Calculated properties

crystal  system  theory  remark  result
amorphous In-Ga-Zn-O (In:Ga:Zn = 3:2:1)  In atom (neighbours O at 2.12, 2.13, 2.13, 2.17 and 2.18 Å; nearest metal Zn at 2.99 Å; 2.37 Å from the defect) at an O vacancy (charge +2; the missing O was bonded to 2 In and 1 Ga; nearest metals Ga at 2.1 Å, In at 2.4 Å, In at 2.4 Å, In at 3.5 Å and Ga at 3.7 Å)  LAK ΔSCF on r²SCAN geometries  not checked against measurements; a learned potential made the glass; without the cell's charged background, about 0.2 eV higher per unit of positive charge  core-level In 3d binding-energy shift (relative to its element's mean in the defect-free film) 0.16 eV
the gas-phase abstraction GeH4 + Br → GeH3 + HBr  -  ωB97X-D3(BJ)  -  Br-H distance (new bond in the second product) 1.42 Å; Br-H Mayer bond order (new bond in the second product) 0.99; Hirshfeld charge on the Br in the second product -0.10 e